First-principles data

compound	space group	system	theory	remark	density of states at the Fermi level [states/(eV atom)]
OsSi	Pm-3m	free-standing 1.15 nm diameter [100] nanowire, 24 atoms per repeat, as Os12Si12	RPBE on rescaled r2SCAN geometries	run without spin, though it may be magnetic	0.682
Rh	Fm3̄m	randomly placed Zr atoms on Rh sites, 12.0 defects per 100 lattice sites	PBEsol	-	1.1